Relaxed structures from a DFT study of SiHCl2 adsorbed on Si-terminated TaSi2(10-12) precovered with 7.9 CH3 per nm²

They can include metastable forms and reference structures, such as a clean host or a free molecule. Learned potentials proposed many of the starting structures, and made any amorphous part.

A slab (C12Cl2H37Si61Ta27), relaxed in rev-vdW-DF2 with the first 45 atoms held:
139
Lattice="14.3049 0 0 -4.6427 10.6756 0 0 0 25" pbc="T T F"
Si 10.787 1.638 6
Si 6.519 2.264 6.038
Si -0.298 5.197 6
Si 9.74 5.822 6.038
Si 2.923 8.755 6
Si -1.344 9.381 6.038
Si 13.721 0.529 6.488
Si 2.636 4.087 6.488
Si 5.857 7.646 6.488
Ta 8.317 0.564 6.88
Si 4.068 1.101 6.86
Ta 11.538 4.123 6.88
Si 7.289 4.66 6.86
Ta 0.454 7.681 6.88
Si 10.509 8.218 6.86
Ta 0.257 3.004 7.31
Ta 3.478 6.563 7.31
Ta 6.698 10.121 7.31
Ta 1.67 0.107 7.74
Ta 4.891 3.665 7.74
Ta 8.112 7.224 7.74
Si 9.069 3.049 7.759
Si -2.015 6.607 7.759
Si 1.205 10.166 7.759
Si 12.182 1.921 8.132
Si 1.098 5.48 8.132
Si 4.319 9.038 8.132
Si 6.761 2.045 8.581
Si 2.493 2.671 8.62
Si 9.981 5.604 8.581
Si 5.714 6.229 8.62
Si -1.103 9.162 8.581
Si 8.935 9.788 8.62
Si 9.695 0.936 9.069
Si -1.389 4.494 9.069
Si 1.831 8.053 9.069
Si 0.042 1.508 9.442
Si 3.263 5.067 9.442
Si 6.483 8.625 9.442
Ta 4.291 0.971 9.461
Ta 7.512 4.53 9.461
Ta 10.733 8.088 9.461
Ta 10.536 3.411 9.891
Ta -0.548 6.97 9.891
Ta 2.672 10.528 9.891
Si 5.05 3.478 10.326
Ta 0.872 4.08 10.31
Si 8.269 7.015 10.313
Ta 4.072 7.641 10.273
Si -2.838 10.558 10.306
Ta 11.965 0.522 10.351
Si 8.179 2.345 10.676
Si 11.416 5.884 10.666
Si 0.324 9.409 10.669
Si 4.916 10.194 11.112
Si 2.666 2.453 11.222
Si 5.919 6.026 11.185
Si 1.712 6.637 11.159
Si 12.773 3.071 11.251
Si 9.096 9.57 11.381
Si 5.691 1.373 11.675
Si 8.871 4.9 11.731
Si -2.208 8.492 11.807
Ta 0.28 1.391 11.969
Ta 6.673 8.522 11.95
Ta 3.539 4.973 12.142
Si 10.343 1.859 12.2
Si -0.735 5.548 12.181
Si 2.518 9.009 12.182
Ta 3.345 0.228 12.305
Ta 6.532 3.813 12.445
Ta 9.805 7.277 12.367
Ta 7.935 0.858 12.708
Ta 11.126 4.468 12.734
Si 1.122 4.147 12.93
Si 4.285 7.495 12.873
Ta 0.099 8.058 12.895
Si 12.078 0.196 13.129
Si 4.145 2.614 13.12
Si 7.489 6.367 13.185
Si -3.664 9.912 13.291
Si 1.032 10.38 13.479
Si 8.853 3.144 13.645
Si -2.223 6.754 13.711
Si 4.967 9.733 13.689
Si 2.047 6.471 13.804
H 11.735 2.768 14.163
H 2.896 0.524 14.295
Si -0.07 2.603 14.301
H 6.406 3.992 14.317
H -1.754 4.428 14.432
Si 4.925 4.771 14.408
C 3.396 1.531 14.51
H 9.583 7.207 14.509
C 12.513 3.349 14.703
C 8.577 6.712 14.728
H 7.62 0.959 14.785
H 2.556 2.122 14.884
C 6.564 0.546 14.95
C 12.231 0.279 15.058
C 0.09 8.389 15.208
C -3.659 9.706 15.193
H 4.087 1.325 15.329
H 6.03 1.417 15.35
H 8.042 7.468 15.32
H 13.164 0.723 15.413
H 8.828 5.85 15.358
H 7.564 9.914 15.411
H 11.385 0.81 15.515
C 9.146 3.279 15.549
H -2.713 9.234 15.489
H -0.655 9.152 15.49
C -2.333 6.477 15.623
Cl 5.506 6.481 15.593
H 1.046 8.712 15.647
H 9.82 9.096 15.581
C 4.845 9.581 15.605
H 0.939 0.017 15.671
C 2.109 6.125 15.684
H -0.174 7.477 15.749
H 2.09 10.485 15.748
H 12.24 3.321 15.768
H 9.582 2.33 15.898
H 9.819 4.087 15.869
H 2.7 5.239 15.94
H 11.069 5.9 15.872
H 3.937 9.011 15.851
H 8.173 3.418 16.048
H -1.46 5.906 15.973
H 1.079 5.961 16.034
H 4.755 10.584 16.049
C 0.566 2.566 16.122
H 5.697 9.069 16.068
H 2.515 6.986 16.235
H -2.365 7.414 16.192
Cl 4.62 3.657 16.261
H 1.482 2.013 16.353
H 0.722 3.61 16.44
H -0.238 2.153 16.751

A slab (C12Cl2H37Si61Ta27), relaxed in rev-vdW-DF2 with the first 45 atoms held:
139
Lattice="14.3049 0 0 -4.6427 10.6756 0 0 0 25" pbc="T T F"
Si 10.787 1.638 6
Si 6.519 2.264 6.038
Si -0.298 5.197 6
Si 9.74 5.822 6.038
Si 2.923 8.755 6
Si -1.344 9.381 6.038
Si 13.721 0.529 6.488
Si 2.636 4.087 6.488
Si 5.857 7.646 6.488
Ta 8.317 0.564 6.88
Si 4.068 1.101 6.86
Ta 11.538 4.123 6.88
Si 7.289 4.66 6.86
Ta 0.454 7.681 6.88
Si 10.509 8.218 6.86
Ta 0.257 3.004 7.31
Ta 3.478 6.563 7.31
Ta 6.698 10.121 7.31
Ta 1.67 0.107 7.74
Ta 4.891 3.665 7.74
Ta 8.112 7.224 7.74
Si 9.069 3.049 7.759
Si -2.015 6.607 7.759
Si 1.205 10.166 7.759
Si 12.182 1.921 8.132
Si 1.098 5.48 8.132
Si 4.319 9.038 8.132
Si 6.761 2.045 8.581
Si 2.493 2.671 8.62
Si 9.981 5.604 8.581
Si 5.714 6.229 8.62
Si -1.103 9.162 8.581
Si 8.935 9.788 8.62
Si 9.695 0.936 9.069
Si -1.389 4.494 9.069
Si 1.831 8.053 9.069
Si 0.042 1.508 9.442
Si 3.263 5.067 9.442
Si 6.483 8.625 9.442
Ta 4.291 0.971 9.461
Ta 7.512 4.53 9.461
Ta 10.733 8.088 9.461
Ta 10.536 3.411 9.891
Ta -0.548 6.97 9.891
Ta 2.672 10.528 9.891
Si 5.061 3.452 10.295
Ta 0.876 4.091 10.315
Si 8.312 7.052 10.338
Ta 4.078 7.64 10.251
Si -2.824 10.561 10.328
Ta 11.981 0.528 10.376
Si 8.188 2.31 10.71
Si 11.4 5.891 10.691
Si 0.324 9.412 10.654
Si 1.692 6.666 11.13
Si 2.694 2.472 11.228
Si 5.886 6.016 11.194
Si 4.888 10.232 11.182
Si 12.765 3.082 11.279
Si 9.113 9.601 11.495
Si 5.719 1.41 11.721
Si 8.863 4.939 11.737
Si -2.253 8.518 11.902
Ta 6.634 8.524 11.948
Ta 0.326 1.443 11.96
Ta 3.484 4.991 11.955
Si -0.751 5.528 12.135
Si 2.518 9.028 12.148
Si 10.38 1.939 12.209
Ta 3.415 0.255 12.303
Ta 6.543 3.821 12.356
Ta 9.755 7.295 12.551
Ta 11.111 4.493 12.803
Si 4.275 7.451 12.817
Ta 0.133 8.055 12.786
Ta 7.96 0.876 12.923
Si 1.148 4.176 12.926
Si 11.875 0.162 13.132
Si 4.218 2.783 13.12
Si 7.276 6.348 13.151
Si -3.551 10.079 13.376
Si 8.827 3.196 13.562
Si 1.114 10.287 13.637
Si -2.118 6.759 13.739
Si 2.051 6.441 13.754
Si 4.967 9.634 13.801
H 11.859 2.736 14.172
Si 0.041 2.599 14.319
H 3.227 0.676 14.4
H -1.656 4.402 14.423
H 6.25 4.265 14.486
C 3.671 1.708 14.578
C 6.471 5.377 14.598
C 12.629 3.326 14.71
H 10.372 4.972 14.752
H 5.488 5.816 14.826
C 9.287 7.436 14.805
H -0.042 8.318 14.924
H 8.635 8.312 14.938
C 12.306 0.257 14.998
C 9.653 4.127 14.997
H 2.851 2.239 15.072
H 13.285 0.672 15.243
C 0.566 9.253 15.17
H 4.502 1.568 15.284
H 8.736 6.602 15.261
C -3.368 9.951 15.272
H 7.635 9.9 15.373
H 11.521 0.817 15.526
H 7.091 5.389 15.506
H 10.16 7.579 15.452
H 5.994 8.145 15.534
H -2.596 9.213 15.525
H 1.603 0.252 15.648
Si 7.841 0.962 15.553
H 8.894 4.671 15.574
C 2.364 6.083 15.611
C -1.829 6.622 15.645
C 5.208 8.915 15.57
H 10.154 3.422 15.666
H 3.075 5.252 15.737
H 12.362 3.317 15.778
H -0.899 6.043 15.777
H 1.394 8.904 15.799
H 10.019 9.677 15.8
H -0.135 9.845 15.779
H 4.271 8.44 15.899
C 0.661 2.596 16.138
H 1.421 5.818 16.115
H 2.773 6.969 16.12
H -2.644 6.088 16.155
H -1.682 7.583 16.155
H 5.474 9.671 16.319
H 2.797 10.409 16.307
H 1.674 2.253 16.373
Cl 6.487 2.377 16.463
H 0.566 3.631 16.505
H -0.038 1.981 16.729
Cl 9.514 1.416 16.873

A slab (C12Cl2H37Si61Ta27), relaxed in rev-vdW-DF2 with the first 45 atoms held:
139
Lattice="14.3049 0 0 -4.6427 10.6756 0 0 0 25" pbc="T T F"
Si 10.787 1.638 6
Si 6.519 2.264 6.038
Si -0.298 5.197 6
Si 9.74 5.822 6.038
Si 2.923 8.755 6
Si -1.344 9.381 6.038
Si 13.721 0.529 6.488
Si 2.636 4.087 6.488
Si 5.857 7.646 6.488
Ta 8.317 0.564 6.88
Si 4.068 1.101 6.86
Ta 11.538 4.123 6.88
Si 7.289 4.66 6.86
Ta 0.454 7.681 6.88
Si 10.509 8.218 6.86
Ta 0.257 3.004 7.31
Ta 3.478 6.563 7.31
Ta 6.698 10.121 7.31
Ta 1.67 0.107 7.74
Ta 4.891 3.665 7.74
Ta 8.112 7.224 7.74
Si 9.069 3.049 7.759
Si -2.015 6.607 7.759
Si 1.205 10.166 7.759
Si 12.182 1.921 8.132
Si 1.098 5.48 8.132
Si 4.319 9.038 8.132
Si 6.761 2.045 8.581
Si 2.493 2.671 8.62
Si 9.981 5.604 8.581
Si 5.714 6.229 8.62
Si -1.103 9.162 8.581
Si 8.935 9.788 8.62
Si 9.695 0.936 9.069
Si -1.389 4.494 9.069
Si 1.831 8.053 9.069
Si 0.042 1.508 9.442
Si 3.263 5.067 9.442
Si 6.483 8.625 9.442
Ta 4.291 0.971 9.461
Ta 7.512 4.53 9.461
Ta 10.733 8.088 9.461
Ta 10.536 3.411 9.891
Ta -0.548 6.97 9.891
Ta 2.672 10.528 9.891
Ta 11.958 0.504 10.301
Si 5.032 3.474 10.329
Si 8.275 7 10.31
Ta 4.08 7.653 10.29
Si -2.832 10.535 10.293
Ta 0.859 4.094 10.394
Si 8.137 2.337 10.673
Si 11.376 5.872 10.655
Si 0.313 9.396 10.696
Si 1.722 6.668 11.122
Si 4.964 10.224 11.144
Si 12.826 3.094 11.201
Si 5.946 6.046 11.172
Si 9.13 9.536 11.218
Si 2.618 2.449 11.251
Si 5.66 1.371 11.7
Si 8.84 4.906 11.76
Si -2.167 8.447 11.826
Ta 0.227 1.278 11.965
Ta 6.732 8.552 11.984
Si 10.226 1.922 12.094
Ta 3.58 5.01 12.126
Si -0.838 5.504 12.107
Si 2.533 9.011 12.159
Ta 3.312 0.21 12.316
Ta 6.494 3.816 12.446
Ta 9.801 7.292 12.368
Ta 7.92 0.854 12.728
Ta 11.101 4.387 12.723
Si 4.382 7.575 12.875
Ta 0.161 7.937 12.924
Si 4.068 2.621 13.144
Si 1.206 4.847 13.155
Si 7.492 6.37 13.211
Si 12.296 2.011 13.269
Si -3.695 9.795 13.321
Si 1.007 10.342 13.471
Si 7.868 10.339 13.609
Si 8.763 3.177 13.693
Si -2.259 6.66 13.732
Si 5.047 9.86 13.736
Si 2.37 6.828 13.983
H 2.941 0.472 14.318
H 6.33 3.86 14.315
Si 4.953 4.805 14.39
C 3.322 1.525 14.544
H 9.629 7.251 14.479
H 0.486 2.887 14.586
C 8.644 6.715 14.706
H 7.594 0.893 14.801
C 0.801 3.928 14.778
H 11.571 4.056 14.829
H 2.43 2.019 14.945
C 11.941 2.989 14.888
C 6.523 0.509 14.953
C 0.097 8.275 15.226
C -3.394 9.641 15.215
H 5.997 1.392 15.339
H -0.003 4.441 15.322
H 8.937 5.843 15.298
H 8.113 7.442 15.333
H 4.032 1.363 15.358
H 11.159 2.436 15.422
H 1.699 3.92 15.413
H -2.393 9.221 15.36
H 12.83 3.064 15.523
H -0.694 8.997 15.48
C 8 10.493 15.535
C 8.787 3.355 15.627
C -2.335 6.42 15.647
Cl 5.7 6.443 15.605
C 4.961 9.65 15.644
H 1.011 8.673 15.686
H 10.192 8.991 15.728
H -3.415 10.629 15.697
H 13.495 0.451 15.81
H -0.124 7.352 15.772
H 2.026 10.455 15.762
H 11.736 0.282 15.94
H 11.016 5.945 15.918
C 2.509 6.607 15.875
H 3.997 9.183 15.89
H 7.804 3.719 15.961
H 9.56 4.021 16.032
H -1.521 5.755 15.973
H 8.118 9.516 16.026
H 8.941 2.36 16.073
H 5.756 9.035 16.078
H 4.978 10.647 16.114
Cl 4.486 3.729 16.235
H 3.185 5.81 16.189
H -2.249 7.352 16.217
H 1.51 6.377 16.27
H 2.85 7.537 16.353

A slab (C12Cl2H37Si61Ta27), relaxed in rev-vdW-DF2 with the first 45 atoms held:
139
Lattice="14.3049 0 0 -4.6427 10.6756 0 0 0 25" pbc="T T F"
Si 10.787 1.638 6
Si 6.519 2.264 6.038
Si -0.298 5.197 6
Si 9.74 5.822 6.038
Si 2.923 8.755 6
Si -1.344 9.381 6.038
Si 13.721 0.529 6.488
Si 2.636 4.087 6.488
Si 5.857 7.646 6.488
Ta 8.317 0.564 6.88
Si 4.068 1.101 6.86
Ta 11.538 4.123 6.88
Si 7.289 4.66 6.86
Ta 0.454 7.681 6.88
Si 10.509 8.218 6.86
Ta 0.257 3.004 7.31
Ta 3.478 6.563 7.31
Ta 6.698 10.121 7.31
Ta 1.67 0.107 7.74
Ta 4.891 3.665 7.74
Ta 8.112 7.224 7.74
Si 9.069 3.049 7.759
Si -2.015 6.607 7.759
Si 1.205 10.166 7.759
Si 12.182 1.921 8.132
Si 1.098 5.48 8.132
Si 4.319 9.038 8.132
Si 6.761 2.045 8.581
Si 2.493 2.671 8.62
Si 9.981 5.604 8.581
Si 5.714 6.229 8.62
Si -1.103 9.162 8.581
Si 8.935 9.788 8.62
Si 9.695 0.936 9.069
Si -1.389 4.494 9.069
Si 1.831 8.053 9.069
Si 0.042 1.508 9.442
Si 3.263 5.067 9.442
Si 6.483 8.625 9.442
Ta 4.291 0.971 9.461
Ta 7.512 4.53 9.461
Ta 10.733 8.088 9.461
Ta 10.536 3.411 9.891
Ta -0.548 6.97 9.891
Ta 2.672 10.528 9.891
Si 5.063 3.467 10.316
Ta 0.873 4.083 10.31
Si 8.265 7.02 10.313
Ta 4.067 7.633 10.264
Si -2.823 10.561 10.321
Ta 11.969 0.522 10.355
Si 8.172 2.332 10.682
Si 11.403 5.878 10.683
Si 0.319 9.418 10.681
Si 1.685 6.659 11.15
Si 4.912 10.2 11.123
Si 2.695 2.466 11.229
Si 5.889 6.016 11.211
Si 12.765 3.071 11.266
Si 9.093 9.593 11.431
Si 5.679 1.397 11.727
Si 8.853 4.904 11.732
Si -2.212 8.495 11.85
Ta 6.663 8.513 11.949
Ta 0.311 1.409 11.963
Ta 3.493 4.984 11.957
Si 10.368 1.891 12.192
Si -0.757 5.545 12.177
Si 2.537 8.991 12.188
Ta 3.353 0.254 12.343
Ta 9.779 7.292 12.371
Ta 6.505 3.834 12.491
Ta 7.944 0.848 12.749
Ta 11.107 4.452 12.789
Si 1.155 4.156 12.911
Si 4.319 7.412 12.867
Ta 0.113 8.033 12.899
Si 11.983 0.175 13.136
Si 4.193 2.77 13.156
Si 7.438 6.344 13.228
Si -3.635 9.955 13.323
Si 1.029 10.353 13.492
Si 8.802 3.147 13.56
Si 4.963 9.702 13.698
Si 2.101 6.425 13.759
Si -2.266 6.772 13.756
H 11.909 2.788 14.118
Si 0.054 2.561 14.31
H 3.014 0.72 14.403
H -1.572 4.435 14.393
H 9.506 7.413 14.459
C 3.488 1.74 14.592
C 12.679 3.364 14.683
C 8.491 6.949 14.72
H 7.61 0.94 14.827
H 10.472 4.714 14.876
C 6.617 0.386 14.979
H 2.649 2.322 14.98
C 12.208 0.324 15.052
C 9.705 3.903 15.05
Si 5.826 4.244 15.057
H 7.928 7.79 15.144
C 0.217 8.228 15.212
C -3.63 9.747 15.223
H 13.137 0.795 15.379
H 4.207 1.569 15.4
H 7.568 9.972 15.442
H 11.355 0.851 15.504
H 6.056 1.14 15.54
H 8.732 6.238 15.517
H -2.652 9.345 15.52
H 10.189 3.111 15.635
H 4.469 3.844 15.553
C 2.288 5.972 15.601
H 1.187 8.542 15.621
H -0.524 8.969 15.56
H 9.896 9.087 15.623
C 4.897 9.419 15.597
H 0.902 0.055 15.693
H 12.385 3.354 15.742
H 8.958 4.393 15.684
H 2.975 5.123 15.713
C -2.372 6.673 15.683
H -0.016 7.282 15.712
H 2.252 10.243 15.654
H 4.015 8.807 15.84
Cl 5.674 6.225 15.893
H 1.305 5.702 16.012
H -1.716 5.861 16.035
H 10.906 6.431 15.992
H 5.777 8.888 15.982
C 0.664 2.502 16.141
H 4.804 10.384 16.119
H 2.683 6.814 16.188
H -2.066 7.581 16.209
H 1.512 1.858 16.396
H 0.919 3.529 16.448
Cl 6.911 3.326 16.689
H -0.19 2.184 16.759

A slab (C12H36Si60Ta27), relaxed in rev-vdW-DF2 with the first 45 atoms held:
135
Lattice="14.3049 0 0 -4.6427 10.6756 0 0 0 25" pbc="T T F"
Si 10.787 1.638 6
Si 6.519 2.264 6.038
Si -0.298 5.197 6
Si 9.74 5.822 6.038
Si 2.923 8.755 6
Si -1.344 9.381 6.038
Si 13.721 0.529 6.488
Si 2.636 4.087 6.488
Si 5.857 7.646 6.488
Ta 8.317 0.564 6.88
Si 4.068 1.101 6.86
Ta 11.538 4.123 6.88
Si 7.289 4.66 6.86
Ta 0.454 7.681 6.88
Si 10.509 8.218 6.86
Ta 0.257 3.004 7.31
Ta 3.478 6.563 7.31
Ta 6.698 10.121 7.31
Ta 1.67 0.107 7.74
Ta 4.891 3.665 7.74
Ta 8.112 7.224 7.74
Si 9.069 3.049 7.759
Si -2.015 6.607 7.759
Si 1.205 10.166 7.759
Si 12.182 1.921 8.132
Si 1.098 5.48 8.132
Si 4.319 9.038 8.132
Si 6.761 2.045 8.581
Si 2.493 2.671 8.62
Si 9.981 5.604 8.581
Si 5.714 6.229 8.62
Si -1.103 9.162 8.581
Si 8.935 9.788 8.62
Si 9.695 0.936 9.069
Si -1.389 4.494 9.069
Si 1.831 8.053 9.069
Si 0.042 1.508 9.442
Si 3.263 5.067 9.442
Si 6.483 8.625 9.442
Ta 4.291 0.971 9.461
Ta 7.512 4.53 9.461
Ta 10.733 8.088 9.461
Ta 10.536 3.411 9.891
Ta -0.548 6.97 9.891
Ta 2.672 10.528 9.891
Si 5.048 3.456 10.287
Ta 0.877 4.084 10.313
Si 8.279 7.028 10.309
Ta 4.064 7.633 10.253
Si -2.818 10.558 10.327
Ta 11.97 0.519 10.354
Si 8.181 2.332 10.668
Si 11.413 5.894 10.674
Si 0.315 9.419 10.695
Si 1.691 6.658 11.147
Si 4.92 10.194 11.111
Si 5.898 6.028 11.181
Si 2.689 2.475 11.256
Si 12.775 3.07 11.259
Si 9.101 9.586 11.415
Si 5.669 1.392 11.722
Si 8.875 4.923 11.717
Si -2.202 8.505 11.854
Ta 0.304 1.41 11.972
Ta 3.512 4.982 11.965
Ta 6.678 8.508 11.954
Si 10.337 1.883 12.194
Si -0.743 5.543 12.179
Si 2.541 8.995 12.2
Ta 6.539 3.818 12.335
Ta 3.348 0.266 12.363
Ta 9.765 7.285 12.386
Ta 7.938 0.851 12.728
Ta 11.118 4.468 12.733
Si 4.342 7.409 12.836
Si 1.136 4.163 12.929
Ta 0.133 8.022 12.919
Si 12.004 0.172 13.137
Si 4.219 2.796 13.156
Si 7.409 6.278 13.224
Si -3.649 9.954 13.32
Si 1.02 10.376 13.507
Si 8.809 3.168 13.617
Si -2.251 6.75 13.722
Si 4.952 9.696 13.674
Si 2.14 6.448 13.758
H 11.725 2.779 14.163
Si -0.084 2.595 14.287
H -1.758 4.438 14.423
H 3.019 0.845 14.518
H 9.418 7.314 14.562
C 3.502 1.859 14.662
C 12.509 3.359 14.699
H 7.684 0.844 14.823
C 8.464 6.73 14.783
C 6.608 0.483 14.985
H 2.682 2.491 15.014
C 12.188 0.275 15.064
C 0.229 8.161 15.242
C -3.638 9.717 15.22
H 13.128 0.705 15.416
H 6.11 1.358 15.416
H 8.776 5.904 15.432
H 7.862 7.454 15.355
H 7.497 9.915 15.432
H 11.349 0.832 15.509
H 4.229 1.722 15.471
C 9.164 3.375 15.508
H -2.664 9.294 15.503
H 3.356 5.255 15.585
C 2.546 6 15.576
C -2.35 6.532 15.642
H 1.183 8.533 15.648
H -0.554 8.849 15.608
H 9.876 9.063 15.61
C 4.88 9.253 15.551
H 0.913 0.02 15.705
H 0.063 7.193 15.732
H 12.24 3.339 15.766
H 9.896 4.146 15.785
H 5.639 8.504 15.823
H 3.89 8.821 15.766
H 2.104 10.388 15.756
H 9.547 2.408 15.873
H 10.999 6.064 15.915
H 8.216 3.588 16.024
H -1.536 5.877 15.986
C 0.547 2.518 16.108
H 1.665 5.582 16.086
H 2.874 6.883 16.145
H -2.261 7.475 16.193
H 5.01 10.14 16.19
H 1.424 1.9 16.323
H 0.77 3.546 16.438
H -0.28 2.154 16.738
